* Na2AsS2 [C2/m]: DFT (r2SCAN) ΔEf -0.87 eV per atom
* Bi3ScTi3O12 [Pc]: DFT (r2SCAN) per-atom electron population of the occupied Ti(3d) states 2.0, Ti 3d-band center vs. VBM (occupied states) -3.35 eV, per-atom electron population of the occupied O(2p) states 4.9, O 2p-band center vs. VBM (occupied states) -2.65 eV
* Ti6AuC4 [Cmcm]: DFT (r2SCAN) reflectivity (450 nm) 47 %, reflectivity (550 nm) 45 %, reflectivity (633 nm) 45 %, reflectivity (650 nm) 46 %
* Ce2BiN [P4/nmm]: r2SCAN+rVV10 Ce 5d partial density of states at the Fermi level per eV per Ce atom 0.10, Ce 4f partial density of states at the Fermi level per eV per Ce atom 1.08, Bi 6s partial density of states at the Fermi level per eV per Bi atom 0.001, Bi 6p partial density of states at the Fermi level per eV per Bi atom 0.027, N 2p partial density of states at the Fermi level per eV per N atom 0.011
* TiMg15 [P-6m2, hexagonal]: DFT (r2SCAN) Ti 3d partial density of states at the Fermi level per eV per Ti atom 2.10
* Sn2Ni4Ca3 [C2/m, monoclinic]: DFT (r2SCAN) theoretical E_gap 0.00 eV
* Rh3ZrSc2 [Cmmm, orthorhombic]: DFT (r2SCAN) average QTAIM atomic volume of Sc 10.2 Å³, average QTAIM atomic volume of Zr 13.1 Å³, average QTAIM atomic volume of Rh 22.8 Å³
* Na4FeO4 [P-1]: r2SCAN+U 44 component of the elastic stiffness tensor in Voigt notation 26.9 GPa, 55 component of the elastic stiffness tensor in Voigt notation 25.3 GPa, 66 component of the elastic stiffness tensor in Voigt notation 34.0 GPa, 14 component of the elastic stiffness tensor in Voigt notation -1.7 GPa, 15 component of the elastic stiffness tensor in Voigt notation -4.2 GPa, 16 component of the elastic stiffness tensor in Voigt notation -6.7 GPa
* La4Pt3Sn [Pmm2]: DFT (r2SCAN) L* (CIELAB colour) 73, CIE 1976 a* coordinate 1, colour coordinate b* 0.00, CIELAB chroma C* 1
* TiLiF5 [Immm, orthorhombic]: DFT (r2SCAN) ΔEf -3.51 eV per atom
* In2BP3O12 [P63/m]: DFT (r2SCAN) ratio of bulk to shear moduli (K/G) 1.75, speed of longitudinal sound waves 5.54 km/s, shear sound velocity 3.15 km/s, average speed of sound 3.51 km/s, Debye temp. 448 K, κ_min 1.2 W/mK
* In4Au3Ba2Ge [P-4m2, tetragonal]: DFT (r2SCAN) reflectivity (450 nm) 52 %, reflectivity (550 nm) 57 %, reflectivity (633 nm) 62 %, reflectivity (650 nm) 62 %
* Ba2Au3ZnBi4 [P-4m2]: r2SCAN+rVV10 per-atom electron population of the occupied Ba(5p) states 6.0, occupied Ba 5p band center relative to the Fermi level -14.30 eV, per-atom electron population of the occupied Au(5d) states 9.7, occupied Au 5d band center relative to the Fermi level -4.79 eV, per-atom electron population of the occupied Zn(3d) states 10, occupied Zn 3d band center relative to the Fermi level -7.75 eV
* La2Pt4Zn3Sn [P-4m2]: DFT (r2SCAN) DOS(EF) 0.57 per eV per atom
* AgRhS2 [R-3m]: DFT (r2SCAN) me* (∥ ab) 0.34 m_0, electron m* (∥ c) 0.28 m_0
* InScZnTe3 [Pnma, orthorhombic]: r2SCAN+rVV10 theoretical Eg^dir (with SOC) 0.86 eV